Calculations on As3 In1 Rh4 [Pm, monoclinic] with r2SCAN yield a net magnetic moment of 0.00 μB/atom.
Calculations on C2 Cr1 Ti1 [P6_3/mmc, hexagonal] with PBEsol yield a net magnetic moment of 0.00 μB/atom.
With r2SCAN, we obtain for Cr1 Dy3 S6 [Pnnm, orthorhombic] (remark: 4f moments left out; the magnetic order is undecided) a net magnetic moment of 0.30 μB/atom.
Calculations on Gd1 Ni7 O12 [Im-3, cubic] with r2SCAN (remark: the magnetic order is undecided) yield a net magnetic moment of 0.00 μB/atom.
Calculations on alpha-Fe6Ga5 with r2SCAN yield a net magnetic moment of 1.35 μB/atom.
Calculations on paramelaconite (Cu4O3) with PBEsol yield a net magnetic moment of 0.00 μB/atom.
Calculations on Co4 Hf3 Si4 [Immm, orthorhombic] with r2SCAN yield a net magnetic moment of 0.17 μB/atom.
With r2SCAN, we obtain for La2Co2Ag [Cmmm] a net magnetic moment of 0.00 μB/atom.
With HSEsol, we obtain for WMoO4 [P-1] a net magnetic moment of 0.00 μB/atom.
With r2SCAN, we obtain for P1 Pd3 Sr4 [Pmm2, orthorhombic] a net magnetic moment of 0.00 μB/atom.
Calculations on Al1 Mn4 V3 [Pmmm, orthorhombic] with r2SCAN yield a net magnetic moment of 0.51 μB/atom.
With r2SCAN+U, we obtain for Mn1 O4 Rb2 [Pnma, orthorhombic] (remark: the magnetic order is undecided) a net magnetic moment of 0.14 μB/atom.
Calculations on Ga1 Mn1 [I4_1/amd, tetragonal] with PBEsol yield a net magnetic moment of 1.40 μB/atom.
With r2SCAN+rVV10, we obtain for Al1 Cu1 Se1 Te1 [I2_12_12_1, orthorhombic] a net magnetic moment of 0.00 μB/atom.
Calculations on Mo1 N1 Zr1 [P4/nmm, tetragonal] with r2SCAN yield a net magnetic moment of 0.00 μB/atom.
Calculations on Bi2In2Te5 [P-3m1] with r2SCAN+rVV10 yield a net magnetic moment of 0.00 μB/atom.
With r2SCAN, we obtain for tetragonal NaTaO3 [P4/mbm] a net magnetic moment of 0.00 μB/atom.
With r2SCAN+U, we obtain for delafossite CuGaO2 a net magnetic moment of 0.00 μB/atom.
Calculations on VFe4Co [P3m1] with r2SCAN yield a net magnetic moment of 1.67 μB/atom.
Calculations on NaLiCdO2 [P3m1] with r2SCAN yield a net magnetic moment of 0.00 μB/atom.
Calculations on Ga1 O6 Sc3 [R-3, rhombohedral] with r2SCAN yield a net magnetic moment of 0.00 μB/atom.
With r2SCAN, we obtain for Pd4 Si1 Sr1 [Pnma, orthorhombic] a net magnetic moment of 0.00 μB/atom.
With HSE06, we obtain for Cs1 O3 Pa1 [Pm-3m, cubic] a net magnetic moment of 0.00 μB/atom.
Calculations on La12 Ni6 Zn1 [Im-3, cubic] with r2SCAN yield a net magnetic moment of 0.00 μB/atom.